{"formula": "aqueous [WCl5(H2O)]⁻ ion", "case": "octahedrally coordinated, triplet spin state", "xc": "B3LYP-D4/C-PCM with 12 explicit outer waters", "remark": "a species may have a lower form", "mean bond length from W to Cl [Å]": 2.420, "mean bond length from W to water [Å]": 2.040, "number of hydrogen bonds donated to the outer waters": 2, "number of hydrogen bonds accepted from the outer waters": 5}